First-principles data

r2SCAN+rVV10 run on free-standing (111) slab of polar orthorhombic (Pca21) ZrO₂ with 5 cation layers, polar axis [001], H₂O-covered surfaces (2 H₂O/46 Å² each) (remark: not checked against measurements; it may have no barrier to the lower form; sensitive to the arrangement of H; only metastable) finished: electron potential energy in vacuum outside the positive polar surface minus that outside the negative one = -1.28 eV, ionization energy shift with respect to the bare film (referenced to the bulk band edge, average of both faces) = -0.28 eV
PBEsol on r2SCAN+rVV10 geometries run on a free-standing (111) film of 5 cation layers cut from polar orthorhombic (Pca21) HfO2, polar axis c, with 3 H2O taken up on each face and 1 × (H⁺ taken off on the positive face and H⁺ added on the negative face) per 45 Å² cell (remark: not checked against measurements; sensitive to the arrangement of H) finished: electron potential energy in vacuum outside the positive polar surface minus that outside the negative one = 0.87 eV